Simulation summary

Compound, Case, Functional, Remark, ΔH_298K for the reaction [eV]
the reaction Pt(CH2CHCH2)2(g) + SiH3CH3(g) → PtSi(s) + CH3CHCH2(g) + C2H4(g) + C2H2(g) + 2 H2(g), -, CCSD(T) with measured sublimation enthalpies and rev-vdW-DF2's formation energy of the solid, -, -0.23
reaction Ru(acac)2(CO)2(g) + 3 N2H4(g) → Ru(s) + 6 HCN(g) + 6 CO(g) + 10 H2(g), acac: acetylacetonate, CCSD(T) with measured sublimation enthalpies, -, 9.43
reaction Pt(CH3)2(CO)2(g) → Pt(s) + 2 CO(g) + 2 CH3(g), -, ωB97M-V with measured sublimation enthalpies, this method missed its lab check, 2.81
reaction Co(tmeda)Cl2(g) + 1/2 SiH2I2(g) → Co(s) + tmeda(g) + 1/2 SiCl2(g) + 1/2 I2(g) + HCl(g), tmeda: tetramethylethylenediamine, ωB97M(2) with measured sublimation enthalpies, the same calculation in ωB97M-V missed its lab check, 2.28
reaction 2 Ni(CH2CHCH2)Cp(g) + SiH4(g) → Ni2Si(s) + 2 CpH(g) + 2 CH3CHCH2(g), -, CCSD(T) with measured sublimation enthalpies and rev-vdW-DF2's formation energy of the solid, -, -2.89
reaction Mo(CH2CHCH2)Cp(CO)2(g) + 18 H2O(g) → Mo(s) + 10 CO2(g) + 23 H2(g), -, ωB97M(2) with measured sublimation enthalpies, the same calculation in ωB97M-V missed its lab check, 5.95
reaction Ru(dmbd)(CO)3(g) + 3 [AlH(CH3)2]2(g) → RuAl6(s) + dmbd(g) + 3 CO(g) + 6 CH3(g) + 6 CH4(g), "dmbd: 2,3-dimethylbutadiene", CCSD(T) with measured sublimation enthalpies and rev-vdW-DF2's formation energy of the solid, -, 8.17
reaction Rh(cod)Cp(g) + 13 O2(g) → Rh(s) + 13 CO2(g) + 17/2 H2(g), "cod: 1,5-cyclooctadiene", ωB97M(2) with measured sublimation enthalpies, the same calculation in ωB97M-V missed its lab check, -53.91
overall reaction Mo(PF3)6(g) + 2 SiH2I2(g) = MoSi2(s) + 6 PF3(g) + 4 HI(g), -, ωB97M(2) with measured sublimation enthalpies and rev-vdW-DF2's formation energy of the solid, the same calculation in ωB97M-V missed its lab check, 3.83
reaction Ru(acac)3(g) + 2 SiH3Cl(g) → RuSi(s) + 3 CH3CHO(g) + 2 CH3CCH(g) + SiCl2(g) + 3 CO(g) + 7/2 H2(g), acac: acetylacetonate, ωB97M(2) with measured sublimation enthalpies and rev-vdW-DF2's formation energy of the solid, the same calculation in ωB97M-V missed its lab check, 6.55
reaction 3 Ir(acac)3(g) + 5 SiH3CH3(g) → Ir3Si5(s) + 9 CH3CHCH2(g) + 9 CH2CO(g) + 1/4 C2H4(g) + 9/2 CO2(g) + 10 H2(g), acac: acetylacetonate, ωB97M-V with measured sublimation enthalpies and rev-vdW-DF2's formation energy of the solid, this method missed its lab check, 9.66
reaction 2 [Al(CH3)2Cl]2(g) + NiCl2(g) → NiAl(s) + 3 Al(CH3)Cl2(g) + 5 CH3(g), -, ωB97M-V with measured sublimation enthalpies and rev-vdW-DF2's formation energy of the solid, this method missed its lab check, 7.04
the reaction Co(EtCp)2(g) + 2 SiH4(g) → CoSi2(s) + 2 cyclo[C(CHCH3)CHCHCHCH](g) + 5 H2(g), -, ωB97M-V with measured sublimation enthalpies and rev-vdW-DF2's formation energy of the solid, this method missed its lab check, -0.10
reaction 7 AlH3(N(CH3)3)(g) + TiCl4(g) → Al3Ti(s) + 4 AlH2Cl(g) + 7 N(CH3)3(g) + 13/2 H2(g), -, ωB97M-V with measured sublimation enthalpies and rev-vdW-DF2's formation energy of the solid, this method missed its lab check, 2.01
reaction 1/2 [NiCl2]2(g) + 1/2 Si3H8(g) → NiSi(s) + 1/2 SiCl4(g) + 2 H2(g), -, ωB97M(2) with measured sublimation enthalpies and rev-vdW-DF2's formation energy of the solid, the same calculation in ωB97M-V missed its lab check, -3.31
the reaction IrCp(CO)2(g) + 11/8 O2(g) → Ir(s) + 3/4 CpH(g) + 5/4 CO2(g) + 2 CO(g) + 1/4 H2O(g), -, CCSD(T) with measured sublimation enthalpies, -, -5.15